First-principles data

Ti<sub>2</sub>CoCuSb<sub>2</sub> (space group R3m)
functional: DFT (PBEsol)
bulk modulus B: 131 GPa

CoCu (space group P-3m1)
functional: EAM (force field)
bulk modulus B: 145 GPa

Sn<sub>3</sub>S<sub>2</sub>Se<sub>4</sub> (space group C2/m)
functional: PET-OMat-S+D3(BJ) (machine-learned potential)
bulk modulus B: 34 GPa

HfTi<sub>2</sub>Nb<sub>3</sub>C<sub>3</sub>N<sub>3</sub> (space group Cm)
functional: MACE-MPA-0 (machine-learned potential)
bulk modulus B: 267 GPa